Simulation summary

single yttrium adatom on suspended monolayer SnS2 (1T polytype) without defects / r²SCAN+rVV10 (remark: this method missed its lab check; may not be converged) / binding energy at the most stable site, relative to the free atom (positive = bound): 7.77 eV / most favourable site energy per Y atom relative to bulk Y: -3.43 eV
Mo (space group Im-3m), Al-O pair (Al on Mo's site and interstitial O), 108-site supercell, 3.34 Å apart, sharing 2 host neighbours, O beside 4 Mo / RPBE on rescaled r²SCAN geometries (remark: not checked against measurements; the interaction reaches far, so further shells and periodic images may matter) / E_bind (> 0 attractive, < 0 repulsive): 0.140 eV
one Bi atom on free-standing nanoporous graphene with a H-terminated one-ring pore (6 C atoms removed, 6 rim atoms each bonded to one H) / HSE06+rVV10 on r²SCAN+rVV10 geometries (remark: the same calculation in r2SCAN+rVV10 missed its lab check) / binding energy at the most stable site, relative to the free atom (positive = bound): 0.27 eV / ETS − E_free atom for penetration through the sheet: 1.59 eV / ΔE at the most stable site, relative to an adatom on the defect-free sheet: -0.07 eV / energy at the through-sheet saddle point with respect to an adatom on the defect-free sheet: 1.79 eV
isolated Ru atom on free-standing monolayer h-BN with a tetravacancy (one N and its 3 neighbours removed) whose 6 rim sites are occupied by O / r²SCAN+rVV10 (remark: this method missed its lab check) / binding energy at the most stable site, relative to the free atom (positive = bound): 0.74 eV / most favourable site energy per Ru atom relative to bulk Ru: 5.94 eV / ΔE at the most stable site, relative to an adatom on the defect-free sheet: 0.15 eV
single Sb atom on freestanding 1T-HfSe2 monolayer with one Se vacancy in the top Se layer / HSE06+rVV10 on r²SCAN+rVV10 geometries (remark: the same calculation in r2SCAN+rVV10 missed its lab check; may not be converged) / binding energy at the most stable site, relative to the free atom (positive = bound): 3.67 eV / ETS − E_free atom for penetration through the sheet: 0.37 eV / ΔE at the most stable site, relative to an adatom on the defect-free sheet: -3.14 eV / energy at the through-sheet saddle point with respect to an adatom on the defect-free sheet: 0.90 eV
single Mo atom on free-standing graphene with a mono-H-terminated divacancy (4 rim atoms, one H each) / RPBE on r²SCAN+rVV10 geometries (remark: the same calculation in r2SCAN+rVV10 missed its lab check; a lower state that displaces an atom of the sheet isn't counted) / binding energy at the most stable site, relative to the free atom (positive = bound): 1.39 eV / ΔE at the most stable site, relative to an adatom on the defect-free sheet: -1.56 eV
one Ru atom on free-standing monolayer 1T-HfS2 with two S vacancies, one in each face and as close as they can be / rev-vdW-DF2 on r²SCAN+rVV10 geometries (remark: the same calculation in r2SCAN+rVV10 missed its lab check) / binding energy at the most stable site, relative to the free atom (positive = bound): 6.84 eV / ETS − E_free atom for penetration through the sheet: -5.50 eV / ΔE at the most stable site, relative to an adatom on the defect-free sheet: -1.88 eV / energy at the through-sheet saddle point with respect to an adatom on the defect-free sheet: -0.54 eV
lone yttrium adatom on suspended monolayer graphene with a single C vacancy whose 3 bordering atoms are all nitrogen substitutionals / rev-vdW-DF2 on r²SCAN+rVV10 geometries (remark: the same calculation in r2SCAN+rVV10 missed its lab check) / binding energy at the most stable site, relative to the free atom (positive = bound): 6.22 eV / ΔE at the most stable site, relative to an adatom on the defect-free sheet: -4.53 eV
Ta single atom on defective free-standing 1H-MoS2 monolayer with a seven-atom vacancy (1 Mo + its 6 S neighbours) / r²SCAN+rVV10 (remark: this method missed its lab check; the empty opening is metastable) / binding energy at the most stable site, relative to the free atom (positive = bound): 9.85 eV / ETS − E_free atom for penetration through the sheet: -8.96 eV / most favourable site energy per Ta atom relative to bulk Ta: -1.54 eV / saddle-point energy for Ta permeation through the sheet, relative to bulk Ta: -0.65 eV / ΔE at the most stable site, relative to an adatom on the defect-free sheet: -6.73 eV / energy at the through-sheet saddle point with respect to an adatom on the defect-free sheet: -5.84 eV
single vanadium adatom on suspended monolayer HfS2 (1T polytype) without defects / RPBE on r²SCAN+rVV10 geometries (remark: the same calculation in r2SCAN+rVV10 missed its lab check; may not be converged) / binding energy at the most stable site, relative to the free atom (positive = bound): 3.23 eV
single H atom on freestanding pristine 1L h-BN / rev-vdW-DF2 on r²SCAN+rVV10 geometries (remark: barely checked against measurements) / binding energy at the most stable site (relative to the free atom, positive if bound): 0.07 eV / energy relative to ½ H2 (at its deepest site): 2.35 eV
single K atom on freestanding pristine hexagonal bilayer SiO2 / HSE06+rVV10 on r²SCAN+rVV10 geometries (remark: the same calculation in r2SCAN+rVV10 missed its lab check) / binding energy at the most stable site, relative to the free atom (positive = bound): 0.45 eV / ETS − E_free atom for penetration through the sheet: 0.69 eV